DFT results

AuPd3Mg2 (space group Pmmm, No. 47), spin-restricted by r²SCAN => E_form -0.6 eV per atom
CoSrGe2O6 (space group C2/c, No. 15) by r2SCAN+U => E_form -2.2 eV per atom
In2CuLiTe4 (space group I-4, No. 82) by Kwant, on bands from HSE06 with spin-orbit coupling => forward-bias peak tunneling current 4.14 log₁₀ of A/cm², tunneling resistance-area product (RA) at zero bias -5.5 log₁₀ of Ω cm², tunneling current density at 0.3 V reverse bias 5.5 log₁₀ of A/cm²
FeCuPr2O6 (space group P21/c, No. 14) by Meep, on r2SCAN+U with the gap of HSE06 => extinction ratio of the wire-grid polariser at a wavelength of 248 nm 17.4 dB, wire-grid polarizer transmittance at 248 nm 56 %
V3Hf2Li3O10 (space group P-1, No. 2) by r2SCAN+U => theoretical bandgap 1.6 eV
MoYN2 (space group P-1, No. 2) by r2SCAN, without spin-orbit coupling, averaged at 300 K, over all directions => average effective mass of holes 0.93 m_0
NbUC2 (space group R-3m, No. 166) by r²SCAN => largest atomic magnetic moment 1.14 Bohr magnetons, saturation magnetization 0.00 T, Fermi-level spin polarization magnitude 0.00 %, E(lowest non-FM order) − E(FM) -27 meV per magnetic atom
TiSi (space group Fm-3m, No. 225) by HSE => theoretical bandgap 0.0 eV; vs measured: TiSi (Pnma): band gap 0 eV (metallic, no gap)
TiSc2N2 (space group Immm, No. 71) by r²SCAN => E_form -1.6 eV per atom
Zn2OSe (space group I-42d, No. 122) by HSE => average volume per atom 17 Å³ per atom
rock-salt BiSc (space group Fm-3m, No. 225) by r2SCAN, from the optical spectrum => Drude plasma energy ħω_p 2.49 eV
InSiS3 (space group P-31m, No. 162) by HSE => magnetic moment 0.0 μ_B/atom
ordered Hf0.25Ti0.75O2 (space group P-1, No. 2) by r²SCAN => phononic thermal conductivity κ_ph parallel to the crystallographic a axis at 300 K from the BTE at the r2SCAN level 4.03 W/m·K, b-axis lattice thermal conductivity at 300 K from the Boltzmann transport equation with r2SCAN 3.66 W/m·K, c-axis lattice thermal conductivity at 300 K from the Boltzmann transport equation with r2SCAN 3.83 W/m·K, phonon MFP at 50% of cumulative κ_L at 300 K from the Boltzmann transport equation with r2SCAN 13.6 nm, average lattice thermal conductivity κ_L at 300 K without isotope scattering (Boltzmann transport equation, r2SCAN) 3.85 W/m·K, r2SCAN BTE 4ph share of heat-carrying phonon scattering at T = 300 K 10.0 %
cubic ZrO2, (111) face by r2SCAN+rVV10 => E_vac − E_VBM 7.2 eV
Sn2Zn2Sb3P (space group C2, No. 5), temperature: 900, bands: hse06, carriers: electrons, doping: 19 by strained cells' levels (r2SCAN, without spin-orbit coupling) => deformation potential constant E_1 for electrons 4.8 eV
CaCs2Se2 (space group Ibam, No. 72) by HSE => theoretical minimum vertical gap between the valence and conduction bands 3.55 eV